formula & symmetry & case & functional & result \\
\hline
Pd3Ag6Au2 & P-1 & 197Au Mössbauer spectrum & DFT (r2SCAN) & nuclear quadrupole splitting of Au -0.33 mm/s; zz component of the Au electric-field-gradient tensor in its principal axis system -2.84 ×10²¹ V/m²; EFG asymmetry (Au) 0.72 \\
FeRhIr & I4mm & 193Ir Mössbauer spectrum & DFT (r2SCAN) & nuclear quadrupole splitting of Ir 0.62 mm/s; zz component of the Ir electric-field-gradient tensor in its principal axis system 3.97 ×10²¹ V/m²; EFG asymmetry (Ir) 0.28 \\
CsIr2Sb2 & I4/mmm & 193Ir Mössbauer spectrum & r2SCAN+rVV10 & nuclear quadrupole splitting of Ir 1.97 mm/s; zz component of the Ir electric-field-gradient tensor in its principal axis system 12.8 ×10²¹ V/m²; EFG asymmetry (Ir) 0.00 \\
Sr2IrPtIn4 & Amm2 & 193Ir Mössbauer spectrum & DFT (r2SCAN) & nuclear quadrupole splitting of Ir 2.38 mm/s; zz component of the Ir electric-field-gradient tensor in its principal axis system 15.4 ×10²¹ V/m²; EFG asymmetry (Ir) 0.03 \\
Ba$_2$AuIn & P4/mmm & 197Au Mössbauer spectrum & DFT (r2SCAN) & nuclear quadrupole splitting of Au -0.50 mm/s; zz component of the Au electric-field-gradient tensor in its principal axis system -4.75 ×10²¹ V/m²; EFG asymmetry (Au) 0.00 \\
Ca$_6$IrTe$_2$ & P$\bar{6}$2m & 193Ir Mössbauer spectrum & r2SCAN+rVV10 & nuclear quadrupole splitting of Ir 2.84 mm/s; zz component of the Ir electric-field-gradient tensor in its principal axis system 18.4 ×10²¹ V/m²; EFG asymmetry (Ir) 0.00 \\
Pd$_6$AgAu & P4/mmm & 197Au Mössbauer spectrum & DFT (r2SCAN) & nuclear quadrupole splitting of Au -0.01 mm/s \\
Sr$_3$Pd$_3$Au & C2/m & 197Au Mössbauer spectrum & DFT (r2SCAN) & nuclear quadrupole splitting of Au 2.86 mm/s; zz component of the Au electric-field-gradient tensor in its principal axis system 26.7 ×10²¹ V/m²; EFG asymmetry (Au) 0.21 \\
IrF$_3$ & Fd$\bar{3}$m & 193Ir Mössbauer spectrum & DFT (r2SCAN) & nuclear quadrupole splitting of Ir 0.51 mm/s; zz component of the Ir electric-field-gradient tensor in its principal axis system 3.28 ×10²¹ V/m²; EFG asymmetry (Ir) 0.00 \\
Sc$_3$Au$_2$In & P4/mmm & 197Au Mössbauer spectrum & DFT (r2SCAN) & nuclear quadrupole splitting of Au 0.35 mm/s; zz component of the Au electric-field-gradient tensor in its principal axis system 3.32 ×10²¹ V/m²; EFG asymmetry (Au) 0.00 \\
Ca$_2$IrZn & R3m & 193Ir Mössbauer spectrum & r2SCAN+rVV10 & nuclear quadrupole splitting of Ir 1.78 mm/s; zz component of the Ir electric-field-gradient tensor in its principal axis system 11.5 ×10²¹ V/m²; EFG asymmetry (Ir) 0.00 \\
Y$_2$NiIr$_2$ & Immm & 193Ir Mössbauer spectrum & DFT (r2SCAN) & nuclear quadrupole splitting of Ir -5.79 mm/s; zz component of the Ir electric-field-gradient tensor in its principal axis system -33.2 ×10²¹ V/m²; EFG asymmetry (Ir) 0.92 \\
Zr$_3$Fe$_8$Ir & R3m & 193Ir Mössbauer spectrum & DFT (r2SCAN) & nuclear quadrupole splitting of Ir -0.12 mm/s; zz component of the Ir electric-field-gradient tensor in its principal axis system -0.77 ×10²¹ V/m²; EFG asymmetry (Ir) 0.00 \\
Rb$_3$AuSe$_2$ & R$\bar{3}$c & 197Au Mössbauer spectrum & r2SCAN+rVV10 & nuclear quadrupole splitting of Au -5.72 mm/s; zz component of the Au electric-field-gradient tensor in its principal axis system -53.9 ×10²¹ V/m²; EFG asymmetry (Au) 0.00 \\
AuSn2S & R-3m & 197Au Mössbauer spectrum & DFT (r2SCAN) & nuclear quadrupole splitting of Au -2.46 mm/s; zz component of the Au electric-field-gradient tensor in its principal axis system -23.2 ×10²¹ V/m²; EFG asymmetry (Au) 0.00 \\
Y$_3$Ir$_2$AuZn$_3$ & P$\bar{6}$2m & 193Ir Mössbauer spectrum & DFT (r2SCAN) & nuclear quadrupole splitting of Ir 3.64 mm/s; zz component of the Ir electric-field-gradient tensor in its principal axis system 23.6 ×10²¹ V/m²; EFG asymmetry (Ir) 0.00 \\
YIrAl$_4$Ge$_2$ & R$\bar{3}$m & 193Ir Mössbauer spectrum & DFT (r2SCAN) & nuclear quadrupole splitting of Ir -3.94 mm/s; zz component of the Ir electric-field-gradient tensor in its principal axis system -25.6 ×10²¹ V/m²; EFG asymmetry (Ir) 0.00 \\
ZrTiCuAu & P4mm & 197Au Mössbauer spectrum & DFT (r2SCAN) & nuclear quadrupole splitting of Au -1.75 mm/s; zz component of the Au electric-field-gradient tensor in its principal axis system -16.5 ×10²¹ V/m²; EFG asymmetry (Au) 0.00 \\
YIrAs & P-62m & 193Ir Mössbauer spectrum & DFT (r2SCAN) & nuclear quadrupole splitting of Ir -1.02 mm/s; zz component of the Ir electric-field-gradient tensor in its principal axis system -6.59 ×10²¹ V/m²; EFG asymmetry (Ir) 0.12 \\
NbPd2Au2 & C2/m & 197Au Mössbauer spectrum & DFT (r2SCAN) & nuclear quadrupole splitting of Au -0.70 mm/s; zz component of the Au electric-field-gradient tensor in its principal axis system -6.02 ×10²¹ V/m²; EFG asymmetry (Au) 0.80 \\
SrTiIrO$_6$ & P312 & 193Ir Mössbauer spectrum & DFT (r2SCAN) & nuclear quadrupole splitting of Ir 0.32 mm/s; zz component of the Ir electric-field-gradient tensor in its principal axis system 1.99 ×10²¹ V/m²; EFG asymmetry (Ir) 0.43 \\
Cs$_2$Cu$_2$AuI$_6$ & C2/m & 197Au Mössbauer spectrum & r2SCAN+rVV10 & nuclear quadrupole splitting of Au 3.45 mm/s; zz component of the Au electric-field-gradient tensor in its principal axis system 32.5 ×10²¹ V/m²; EFG asymmetry (Au) 0.00 \\
Mg$_5$Pd$_2$AuIn$_2$ & P4/mbm & 197Au Mössbauer spectrum & DFT (r2SCAN) & nuclear quadrupole splitting of Au -0.46 mm/s; zz component of the Au electric-field-gradient tensor in its principal axis system -4.35 ×10²¹ V/m²; EFG asymmetry (Au) 0.00 \\
ordered AuInSe$_{1.5}$S$_{0.5}$ & C2 & 197Au Mössbauer spectrum & r2SCAN+rVV10 & nuclear quadrupole splitting of Au -4.32 mm/s; zz component of the Au electric-field-gradient tensor in its principal axis system -40.3 ×10²¹ V/m²; EFG asymmetry (Au) 0.26 \\
AuSb2 & P-3m1 & 197Au Mössbauer spectrum & r2SCAN+rVV10 & nuclear quadrupole splitting of Au 0.43 mm/s; zz component of the Au electric-field-gradient tensor in its principal axis system 4.03 ×10²¹ V/m²; EFG asymmetry (Au) 0.00 \\
Ba$_3$Sr$_3$Ag$_2$Au & P$\bar{6}$2m & 197Au Mössbauer spectrum & DFT (r2SCAN) & nuclear quadrupole splitting of Au 0.31 mm/s; zz component of the Au electric-field-gradient tensor in its principal axis system 2.96 ×10²¹ V/m²; EFG asymmetry (Au) 0.00 \\
Nb$_2$PdAu & P4/mmm & 197Au Mössbauer spectrum & DFT (r2SCAN) & nuclear quadrupole splitting of Au -1.17 mm/s; zz component of the Au electric-field-gradient tensor in its principal axis system -11.0 ×10²¹ V/m²; EFG asymmetry (Au) 0.00 \\
Y2Rh3IrP4 & P-4m2 & 193Ir Mössbauer spectrum & DFT (r2SCAN) & nuclear quadrupole splitting of Ir -2.85 mm/s; zz component of the Ir electric-field-gradient tensor in its principal axis system -18.5 ×10²¹ V/m²; EFG asymmetry (Ir) 0.00 \\
CuAg3Au4 & I4/mmm & 197Au Mössbauer spectrum & DFT (r2SCAN) & nuclear quadrupole splitting of Au 0.66 mm/s; zz component of the Au electric-field-gradient tensor in its principal axis system 6.12 ×10²¹ V/m²; EFG asymmetry (Au) 0.25 \\
Sc4Rh3Ir & I4/mmm & 193Ir Mössbauer spectrum & DFT (r2SCAN) & nuclear quadrupole splitting of Ir -0.12 mm/s; zz component of the Ir electric-field-gradient tensor in its principal axis system -0.75 ×10²¹ V/m²; EFG asymmetry (Ir) 0.00 \\
ScAuAl$_2$ & P4/mmm & 197Au Mössbauer spectrum & DFT (r2SCAN) & nuclear quadrupole splitting of Au 0.50 mm/s; zz component of the Au electric-field-gradient tensor in its principal axis system 4.75 ×10²¹ V/m²; EFG asymmetry (Au) 0.00 \\
Y$_3$IrPtAl$_2$Sn$_2$ & Amm2 & 193Ir Mössbauer spectrum & DFT (r2SCAN) & nuclear quadrupole splitting of Ir 3.57 mm/s; zz component of the Ir electric-field-gradient tensor in its principal axis system 22.5 ×10²¹ V/m²; EFG asymmetry (Ir) 0.42 \\